With r²SCAN+rVV10, we obtain for Cs2RbAlCl6 (cesium rubidium aluminum chloride) [Fm-3m, No. 225] (anion: Cl) a hydrolysis reaction energy ΔE for HCl generation of -0.24 eV per H₂O.
With r²SCAN+rVV10, we obtain for ZnCl2 (zinc chloride) [P3121, No. 152] (anion: Cl) a hydrolysis reaction energy ΔE for HCl generation of 0.22 eV per H₂O.